Computed values

| crystal | symmetry | functional | average Bader volume of Mn [Å3] | average Bader volume of Co [Å3] | average Bader volume of Ru [Å3] | average Bader volume of Ga [Å3] |
|---|---|---|---|---|---|---|
| cubic GaRuCoMn | F-43m | DFT-r2SCAN | 10.2 | 12.0 | 16.9 | 11.6 |